Calculated properties

Formula, Symmetry, Functional, Bader charge of Pd [e]
TaPdGa, F-43m, r²SCAN, -1.51